Within PBE0-D3(BJ), the gas-phase reaction [InH2(OiPr)]2 → 2 InH2(OiPr) (remark: not checked against measurements) is found to have an enthalpy change of dissociation at 298 K of 205.0 kJ/mol and a ΔrS(298 K, 1 bar) of 212 J/(mol K).

Within ωB97M(2)//PBE0-D3(BJ), the gas-phase reaction [ZnH2]2 → 2 ZnH2 (remark: not checked against measurements) is found to have an enthalpy change of dissociation at 298 K of 52.2 kJ/mol.

Within ωB97M-V//PBE0-D3(BJ), the gas-phase reaction [B(iPr)3]2 → 2 B(iPr)3 (remark: not checked against measurements; the dimer is a loose pair) is found to have an enthalpy change of dissociation at 298 K of 15.1 kJ/mol, a reaction Gibbs energy, Δ_rG, at T = 298 K and p = 1 bar of -29 kJ/mol, a reaction Gibbs energy, Δ_rG, at T = 500 K and p = 1 bar of -64 kJ/mol and a reaction Gibbs energy, Δ_rG, at T = 700 K and p = 1 bar of -99 kJ/mol.

the gas-phase reaction [AlCl2(OiPr)]2 → 2 AlCl2(OiPr) was studied in CCSD(T)//PBE0-D3(BJ) (remark: not checked against measurements), where its enthalpy change of dissociation at 298 K equals 308.2 kJ/mol.